Computed values

Formula; Symmetry; System; Theory; Remark; Result
IGZO; No. 10; complex of Sn at the In position and an O vacancy defect, ordered cations, In site: 6 O, ⟨d⟩ = 2.19 Å, O site: 1 Ga + 3 In, ⟨d⟩ = 2.15 Å, M = 0 μB (q = +3) and 1 μB (q = +2), metastable state for q = +2; DFT-HSE06; "one charge is never the lowest (negative U); the pair isn't bound at some charges; such values missed their lab check"; Franck–Condon energy E_FC in final charge state +3, from the ground-state geometry of initial charge state +2 1.10 eV
amorphous SiO2 with 2.1 OSiMe3 and 2.1 OH per nm²; -; "F atom (in F5Mo; bonded to Mo; one of 5 alike) of reacted MoF6 (split into CH3F5Mo (with CH3 from the slab, with no bond to the surface) and F (on Si)), surface concentration Γ = 0.69 nm⁻²"; r2SCAN ΔSCF on r2SCAN+rVV10 geometries; "not checked against measurements; one small patch, and a learned potential made the glass; the surface is metastable, as it has a lower form; other products may be lower; less sure, as electrons probably drifted into a level that the hole pulls down"; "F 1s binding energy minus that of F bonded to Mo in gaseous MoF6 -2.49 eV; F 1s BE shift due to final-state effects, referenced to F bound to Mo in MoF6 vapor -0.87 eV"
dissociation step *CHOH → *CH + *OH on the (10-11) facet of Ru; -; -; rev-vdW-DF2; -; "C-O bond length in the transition state (breaking bond) 1.81 angstrom; ν‡ (magnitude of the imaginary frequency, fixed slab) 403 1/cm; q_Bader(ads) at the TS -0.60 e; zero-point vibrational energy correction to the forward reaction barrier -0.06 eV"
clean (001)-oriented monoclinic HfO2 surface; -; "F atom (in F5W; bonded to W, and to Hf of the surface; F-W 1.93 Å, F-surface Hf 2.39 Å) of reacted WF6 (split into F5OW (with O from the slab, on Hf) and F (on Hf)), surface concentration Γ = 0.95 nm⁻²"; r2SCAN ΔSCF on r2SCAN+rVV10 geometries; "not checked against measurements; the surface is metastable, as it has a lower form; other products may be lower"; "F 1s binding energy minus that of F bonded to W in gaseous WF6 -0.98 eV; F 1s XPS shift due to initial-state effects, relative to W-bound F in WF6 vapor 0.23 eV; F 1s BE shift due to final-state effects, referenced to F bound to W in WF6 vapor -1.21 eV"
dissociation of adsorbed SiH3F into adsorbed SiH3 and F on Mo(321); -; -; r2SCAN+rVV10//rev-vdW-DF2; not checked against measurements; energy change of the surface reaction, each species adsorbed on its own -1.03 eV
2×1-reconstructed Si(001) with rebonded SB steps, otherwise H-terminated; -; reaction Si2Cl6(g) → Si2Cl5* + Cl* (dissociative adsorption) at two neighbouring rebonded atoms at a step's foot (bare Si and bare Si), periodic surface cell, 4.73 nm²; r2SCAN+rVV10; the saddle covers only part of the step; "zero-point vibrational contribution to the activation energy out of the adsorbed precursor state -0.01 eV; ZPE contribution to the saddle-point energy relative to the separated reactants 0.00 eV"
amorphous Al2O3 with 7.2×10¹⁴ OH/cm²; -; "reaction C4H7O2* + H* → C3H8 + CO2* at a full inhibitor layer of butanoic acid (bound by nPrCOOH + OH* → C4H7O2* + H2O; 4.5 per nm²), simulation cell cross-section 1.11 nm²"; transition-state theory on HSE06-D3(BJ)//r2SCAN+rVV10; "r2SCAN+rVV10 missed its lab check on layers' densities and losses; one patch of a glass that a learned potential made; the slab has a lower form; with estimated vibrations"; log10 of the forward rate constant in s⁻¹ at 250 °C -12.5